Calculated properties

## Ga2AsP (001) with a ZrSi overlayer
r2SCAN results
interface energy: 0.66 J/m²

## CoSn2 on β-Ga2O3(001)
r2SCAN results
interface energy: -0.04 J/m²

## ZnO (10-10) with an Ag3Sn overlayer
r2SCAN results
interface energy: 1.21 J/m²

## 6H-SiC (0001) with a TaS2 overlayer
r2SCAN results
interface energy: 1.47 J/m²

## AlGaN2 (10-10) with a Pb overlayer
r2SCAN results
interface energy: 1.74 J/m²

## Lu3Si5 on Ga2AsSb(110)
r2SCAN results
interface energy: -0.03 J/m²

## YNi on SiGe(001)
r2SCAN results
interface energy: -0.57 J/m²

## Y2C on diamond(111)
r2SCAN results
interface energy: 2.45 J/m²

## Si (001) with a Zr3Cu4Si2 overlayer
r2SCAN results
interface energy: 0.44 J/m²

## InGaAs2 (001) with a Cd overlayer
r2SCAN results
interface energy: 0.56 J/m²

## SiGe (001) with a TiC overlayer
r2SCAN results
interface energy: 1.20 J/m²

## SiGe (001) with a ScRh overlayer
r2SCAN results
interface energy: 0.47 J/m²

## Si (110) with a NiSi overlayer, with Sb segregated at the interface
r2SCAN results
interface energy: 1.40 J/m²

## β-Ga2O3 (010) with a NbPd3 overlayer
r2SCAN results
interface energy: 1.52 J/m²

## 6H-SiC (0001) with a Rh3Te2 overlayer
r2SCAN results
interface energy: 0.73 J/m²

## NbGe2 on SiGe(110)
r2SCAN results
interface energy: 1.15 J/m²

## GaN (000-1) with a VNi3 overlayer
r2SCAN results
interface energy: 2.28 J/m²

## c-BN (110) with a Ti3Cu4 overlayer
r2SCAN results
interface energy: 2.40 J/m²

## CaSn3 on H-terminated diamond(111)
r2SCAN results
interface energy: -0.50 J/m²

## diamond (111) with an Y3Ge5 overlayer
r2SCAN results
interface energy: 2.76 J/m²

## BAs (110) with a Hf overlayer
r2SCAN results
interface energy: -1.19 J/m²

## N-terminated diamond (111) with a Cr3Si overlayer
r2SCAN results
interface energy: 3.76 J/m²

## AlN (000-1) with a CaGe2 overlayer
r2SCAN results
interface energy: 1.40 J/m²

## ZnS (001) with a RhSi overlayer
r2SCAN results
interface energy: 1.67 J/m²